Ru2GaB [#15], Pt-for-Ru substitution, on 1 of 12 sublattice sites | DFT-r2SCAN | substitution energy: 0.26 eV
Sn3Ge3Se5Te [#1], neutral Sn vacancy (next to 5 Se and 1 Te), 36-atom host supercell, chemical potentials taken from the elemental phases | DFT-HSE06 (remark: doubtful: it includes the strain energy of another functional's geometry) | defect formation energy: 0.92 eV
YLuO3 [#148], (0001)-oriented surface, 14.9 Å thick film | HISS | theoretical band gap: 4.04 eV
SrLaPd2As2 [#164], (11-20)-oriented surface, 4.3 Å thick film | DFT-r2SCAN | work function: 3.87 eV
PtSSe [#6] | r2SCAN+D3(BJ) | theoretical band gap: 0.32 eV
NbRu6Al5 [#71], (001)-oriented surface, 12.7 Å thick film | r2SCAN+SOC (remark: doubtful: it includes the strain energy of another functional's geometry) | surface energy: 2.44 J/m²
Mg2Cd3S3Te2 [#160], (11-20)-oriented surface, 6.4 Å thick film | sX-LDA | theoretical band gap: 2.18 eV
MgPdAuZn5 [#12] | DFT-HSE06 | density of states within about 0.4 eV of the Fermi level: 0.264 states/eV per atom
ScSbTe [#62], (001)-oriented surface, 14.5 Å thick film | DFT-HSE06 (remark: doubtful: it includes the strain energy of another functional's geometry) | surface energy: 0.49 J/m²
In3Se [#166], (11-20)-oriented surface, 9.8 Å thick film | DFT-r2SCAN | surface energy: 0.36 J/m²
Mg2AgGaSe3S [#8] | DFT-HSE06 | theoretical band gap: 2.71 eV
Cs2PoAt6 [#225], (111)-oriented surface, 20.7 Å thick film | HISS | electron affinity: 4.23 eV
Mn2Fe9Co5 [#123], neutral Mn vacancy (site 1 of 2), 32-atom host supercell, chemical potentials taken from the elemental phases | MACE-MPA-0 (machine-learned potential) | defect formation energy: 1.49 eV
AuBiAs [P213], (001) surface, 9.8 Å film | r2SCAN+rVV10 | work function: 4.34 eV
NaCl-type ScSe, Te-for-Se substitution, on 1 of 16 sublattice sites | DFT-HSE06 (remark: doubtful: it includes the strain energy of another functional's geometry) | substitution energy: 1.15 eV
Ca2SnSe4 [#55], (010)-oriented surface, 5.8 Å thick film | DFT-r2SCAN | electron affinity: 4.10 eV
MgZn2S2Se [#8] | GW (G0W0 from HSE06) | theoretical widest gap near the Fermi level: 3.806 eV | theoretical gap between filled and empty levels: 3.806 eV
Sr2Pd [#62], (001)-oriented surface, 19.3 Å thick film | DFT-HSE06 | density of states within about 0.4 eV of the Fermi level: 0.475 states/eV per atom
Zr3Mn8Al [P3m1], Mo substituting for Zr (next to 12 Mn and 4 Zr), 1 in 9 | DFT-PBEsol | lattice constant a: 4.784 Å | lattice constant c: 7.930 Å | mean distance from the doped site to its 16 nearest neighbours: 2.837 Å | change in volume per atom: -1.085 %
HfV2B6 [P-31m], C substituting for B, 1 in 18 | TM | density of states within about 0.4 eV of the Fermi level: 0.458 states/eV per atom
NbO2I [#62], nanosheet, 1 ML | r2SCAN+D3(BJ) | mean distance to the nearest neighbour: 2.143 Å | height between the outermost atoms: 7.340 Å | lattice constant a: 3.759 Å | lattice constant b: 3.918 Å
CrZn8 [#139] | optB86b-vdW | net moment: 0.36 μB per atom
NaPd3Ge2 [#74], Au-for-Pd substitution (site 2 of 2), on 1 of 18 sublattice sites | r2SCAN+SOC (remark: doubtful: it includes the strain energy of another functional's geometry) | substitution energy: 0.88 eV
InGeTe3, P-for-Te substitution in a sheet, dopant: P, 16.7% | TM (remark: doubtful) | work function: 5.34 eV